DFT results

crystal	system	method	remark	molecular adsorption energy (negative if bound) [eV]
amorphous SiO2 surface with an OH density of 4.1 nm⁻²	MoCl5 adsorbed on a full inhibitor layer of ethanol (bound by EtOH + OH* → C2H5O* + H2O; 3.4 per nm²), less one molecule per cell,, surface cell area 1.45 nm²	r²SCAN+rVV10	not checked against measurements; one patch of a glass that a learned potential made; the slab has a lower form	-1.08